Formula; Space group; System; Theory; Remark; Result
B8P6SbAs; Amm2, #38; ε = -3.6% along [001], all other strain components zero; TM; -; harmonic average of the effective mass of holes over crystal directions 0.393 m_0
Ni5Co2Ru5; C2/m, #12; -; PET-OMat-S (machine-learned potential); -; average volume per atom 12.0 Å³/atom
PbSi7C3Ge5; R3m, #160; -; GGA-PBEsol; -; average volume per atom 17.9 Å³/atom
Sn2Pb3Se2Te3; C2/m, #12; -; HSE; -; "calculated direct band gap 0.491 eV; harmonic average of the effective mass of holes over crystal directions 0.094 m_0"
AuW3; Pm-3n, #223; uniaxially strained by +1.6% along [111]; HISS; -; average volume per atom 15.8 Å³/atom
Al2In2Cu4S6TeSe; P1, #1; under 0.5 GPa pressure; HSE; -; average volume per atom 21.3 Å³/atom
PbCs2Cl4; C2/m, #12; -; r²SCAN; doubtful; effective mass of electrons 0.85 m_0
AgNa2RbO2; I4/mmm, #139; same cell size and shape as CsNa2AgO2; MACE-MPA-0 (machine-learned potential); -; "elastic constant C44 2.77 GPa; VRH Poisson's ratio 0.371"
VZrS3Se; Pm, #6; -; HSE; doubtful; calculated energy band gap 0.34 eV
CdAu2SiSe4; Pmn21, #31; -; MACE-MPA-0+D3(BJ) (machine-learned potential); -; average volume per atom 24.5 Å³/atom
CuNpPO; P4/nmm, #129; uniaxially strained by +2.4% along [001]; BLYP; -; net spin moment 0.76 Bohr magnetons per atom
Ge3Sn2S3Se7; P3m1, #156; -; r²SCAN+rVV10; -; average volume per atom 23.3 Å³/atom
Sn3Ag2Ni; P3m1, #156; -; r²SCAN; -; "mass density 8.265 g/cm³; mean NN distance 2.766 Å; lattice constant a 3.350 Å; c 13.04 Å; mean first-shell distance ⟨R⟩ for the Sn site 3.144 Å"
SnNd2LaO; P4/mmm, #123; -; PBEsol+SOC; -; net spin moment 1.56 Bohr magnetons per atom
CBrN; Pmmn; -0.8% biaxial strain in the (010) plane; HSE06+BSE; -; "binding energy of the lowest Q = 0 exciton 2.456 eV; energy of the first bright exciton 4.142 eV; BSE refractive index at 589 nm 1.788"
Pb3HfMn2O9; P-3m1; -; PBEsol+U; -; net spin moment 0.00 Bohr magnetons per atom